Within optB86b-vdW, a two-dimensional crystal of ScSbSe₃ (remark: doubtful) is found to have a conduction band minimum below the vacuum level of 5.26 eV.

Within r2SCAN, Ge₂Si (I4̄m2, No. 119) (-2% (110) biaxial strain) is found to have a frequency of the lowest Γ-point optical mode (negative values denote imaginary frequencies) of 85.62 cm⁻¹.

Within SevenNet-0 (machine-learned potential), Pt₂Cu₃ (I4/mmm, No. 139) (remark: doubtful: it relaxed to a cell whose proportions differ from the given one's by over 8%) is found to have a formation energy from the elements of -0.04 eV atom⁻¹.

TiNbN₂ (Pmm2, No. 25) (with the lattice vectors of TiWN₂) was studied in PET-MAD-S 1.6 (machine-learned potential), where its bulk modulus B equals 304 GPa.

Within r2SCAN, SnSi₅ (P2₁/m, No. 11) is found to have an average volume per atom of 22.2 Å^3/atom.

RuNi₂Cu (Cmmm, No. 65) was studied in PBE, where its electronic density of states near the Fermi level (within about 0.2 eV) equals 1.367 states/eV per atom and its average v_F equals 2.444 10⁵ m/s.

Within LDA, NbSn₃S₈ (P6̄m2, No. 187) (with the lattice vectors of NbSn₃Se₈) is found to have a calculated VBM–CBM gap of 0.00 eV.

Within vdW-DF2, cubic diamond (carbon) is found to have a Voigt–Reuss–Hill shear modulus of 461.5 GPa, an aggregate Young's modulus Y (VRH) of 973.5 GPa, a C44 of 487.8 GPa, a speed of sound (shear waves, polycrystal) of 11.88 km/s and a Debye temperature from elastic constants of 2108 K. As measured, it has a shear modulus of 536 GPa (diamond, isotropic-solid value), a Young's modulus of 1000 GPa (diamond, type IIa), a C44 of 578 GPa (diamond, single crystal, 298 K), a transverse speed of sound of 12300 m/s (diamond) and a Debye temperature of 1860 K (diamond, approximate value).

Ta₂Nb₂VMoN₆ (P6̄, No. 174) (+3% [0001] uniaxial strain) was studied in r2SCAN, where its calculated VBM–CBM gap equals 0.00 eV.

Within optB88-vdW, WMo₃S₈ (Pmm2, No. 25) (-1.2% (010) biaxial strain) is found to have a calculated VBM–CBM gap of 0.82 eV.

Within PBE+D3(BJ), SbNbS₄ (P3m1, No. 156) (with the lattice vectors of SbVS₄) is found to have an electronic density of states near the Fermi level (within about 0.2 eV) of 0.593 states/eV per atom.

zirconium(IV) telluride (ZrTe₂) (P3̄m1, No. 164) was studied in r²SCAN+rVV10 (remark: without LO-TO splitting), where its highest Γ-point phonon frequency equals 216 cm⁻¹.

Ge3SiC2 (P3m1) (at 8 GPa) was studied in WC, where its calculated VBM–CBM gap equals 0.00 eV.

Within r2SCAN, corundum-type gallium sesquioxide is found to have a C33 of 376.8 GPa and a C44 of 87.58 GPa.

cubic perovskite lanthanum orthochromite (with the lattice vectors of LaVO₃) was studied in optB86b-vdW, where its magnetization M equals 0.60 Bohr magnetons per atom.

Within PBEsol, In₂Ga₅AlP₈ (P3m1, No. 156) is found to have a conduction-band effective mass of 0.17 mₑ.

RuWO5 (I4mm) was studied in PBE, where its magnetization M equals 0.15 Bohr magnetons per atom.

Sr₄MoCr₃O₁₂ (P4/mmm, No. 123) was studied in PBE+U, where its maximum local spin moment equals 2.850 μB.

Within PBE+D3(BJ), hafnium(IV) chloride (HfCl₄) (P2/c, No. 13) (remark: without LO-TO splitting) is found to have a highest Γ-point phonon frequency of 385 cm⁻¹.

CuSnCd₂Se₄ (C2/m, No. 12) (pressure: 12 GPa) was studied in PBE, where its average volume per atom equals 19.6 Å^3/atom.

MoPdGe (P6̄2m, No. 189) was studied in MACE-MPA-0 (machine-learned potential) (remark: doubtful: it relaxed to a cell whose proportions differ from the given one's by over 8%), where its formation energy from the elements equals -0.17 eV atom⁻¹.

β-disodium disulfide (+0.5% [0001] uniaxial strain) was studied in PBE, where its average strain perpendicular to the loading direction equals -0.065 %.

Within r2SCAN, TiCoBi (F4̄3m, No. 216) (with the lattice vectors of ZrCoBi) (remark: doubtful) is found to have an avg. NN distance r_NN of 2.678 Å and an average Ti-site bond length (4 nearest neighbors) of 2.678 Å.

zinc-blende SnGe was studied in GFN1-xTB (tight binding), where its Voigt–Reuss–Hill shear modulus equals 22.94 GPa, its aggregate Young's modulus Y (VRH) equals 61.57 GPa, its C11 equals 86.48 GPa, its C12 equals 54.32 GPa and its C44 equals 29.09 GPa.